compound  space group  functional  result
CaLaAu<sub>2</sub>  Amm2  DFT (r2SCAN)  field gradient's asymmetry (La) 0.57
CuOsF<sub>6</sub>  P-31c  r2SCAN+U  field gradient's asymmetry (Cu) 0.00; field gradient Vzz (Os) 2.35 ×10²¹ V/m²; field gradient's asymmetry (Os) 0.00
NiPt5  C2/m  DFT (r2SCAN)  field gradient's asymmetry (Ni) 0.02
Ba8RhPt2Ag  P2/m  DFT (r2SCAN)  field gradient's asymmetry (Rh) 0.09; field gradient Vzz (Pt) -5.66 ×10²¹ V/m²; field gradient's asymmetry (Pt) 0.79
BaMgIr  P4/nmm  DFT (r2SCAN)  field gradient's asymmetry (Ir) 0.00; quadrupole coupling size (Ir) 141 MHz; highest NQR line (Ir) 70.5 MHz
Hf2Pd4Au3  C2/m  DFT (r2SCAN)  field gradient's asymmetry (Hf) 0.07
RhAuBi<sub>4</sub>  C2/c  r2SCAN+rVV10  field gradient's asymmetry (Rh) 0.17; field gradient Vzz (Au) -16.2 ×10²¹ V/m²; field gradient's asymmetry (Au) 0.88; quadrupole coupling size (Au) 214 MHz; highest NQR line (Au) 120 MHz
LaCuAuGa2  Imm2  DFT (r2SCAN)  field gradient's asymmetry (Cu) 0.65
Mn<sub>3</sub>V(PO<sub>4</sub>)<sub>6</sub>  R3  r2SCAN+U  field gradient's asymmetry (V) 0.00
Mn3PtTe8  R-3m  r2SCAN+rVV10  field gradient's asymmetry (Mn) 0.15; field gradient Vzz (Pt) 1.13 ×10²¹ V/m²; field gradient's asymmetry (Pt) 0.00
La2TaIr4Ge3  P-4m2  DFT (r2SCAN)  field gradient's asymmetry (La) 0.09
YCoIr  Imma  DFT (r2SCAN)  field gradient's asymmetry (Y) 0.09; field gradient's asymmetry (Co) 0.48
PdPt<sub>6</sub>Sb<sub>2</sub>  Immm  DFT (r2SCAN)  field gradient's asymmetry (Pd) 0.41
NbCo2Ir  P4/mmm  DFT (r2SCAN)  field gradient's asymmetry (Co) 0.42
Sc4PdAu3  Pmmm  DFT (r2SCAN)  field gradient's asymmetry (Pd) 0.30
Ti<sub>3</sub>MnIr<sub>4</sub>  P4/mmm  DFT (r2SCAN)  field gradient's asymmetry (Mn) 0.00; field gradient Vzz (Ir) -8.64 ×10²¹ V/m²; field gradient's asymmetry (Ir) 0.94